cubic GaY3N (space group No. 221) by r2SCAN -> length of lattice vector a 4.737 Å, crystal density 5.475 g cm⁻³, mean nearest-neighbour distance 2.565 Å, average bond length from N to its 6 closest atoms 2.368 Å
monoclinic CuCoWTi (space group No. 6) by PBEsol -> length of lattice vector a 5.679 Å, lattice constant b 3.159 Å, cell length c 5.890 Å, crystal density 11.13 g cm⁻³, mean nearest-neighbour distance 2.517 Å, interaxial angle β in the conventional cell 90.42 degrees
orthorhombic GaNiPdPt (space group No. 47) by PBEsol -> length of lattice vector a 3.588 Å, lattice constant b 3.860 Å, cell length c 3.873 Å, crystal density 13.31 g cm⁻³, mean nearest-neighbour distance 2.635 Å, average bond length from Ga to its 12 closest atoms 2.669 Å
Pt2AgGa (space group P4/mmm) by r2SCAN -> length of lattice vector a 2.895 Å, cell length c 7.358 Å, crystal density 15.28 g cm⁻³, mean nearest-neighbour distance 2.678 Å, average bond length from Ga to its 12 closest atoms 2.702 Å